Computed values

PtSnHfSe3S3 (P1, triclinic) by vdW-DF (remark: doubtful: the cell and its end members may not have kept one structure) => ΔH_mix relative to HfSnPtS6 (P312) and HfSnPtSe6 (P312) 0.080 meV/atom